formula  symmetry  case  theory  remark  result
hexagonal Ni5 Si3  P63/mcm  -  r2SCAN meta-GGA  -  formation energy per atom -0.5 eV per atom
Ag2GeTe3  Imm2  (010) surface  r²SCAN+rVV10  -  work function φ 4.9 eV
carbon dioxide phase I  -  N_{O} center  the study of a defect (r²SCAN+rVV10, along one configuration coordinate)  relaxed again to a volume 8% smaller than its try's  total Huang-Rhys (HR) factor of the defect centre 3.9; room-temperature spectral width of the acceptor emission 0.627 eV
orthorhombic Ge3 La2 Li1  Fmmm  -  r²SCAN+rVV10  -  G 51 GPa; elastic modulus 124 GPa